Computed values

hybrid DFT (HSE06) predicts that a (100)-oriented surface of tetragonal Y2MnAsO8 (space group I-4m2) (t_film = 10.6 Å) has a net magnetic moment of 0.17 μB per atom.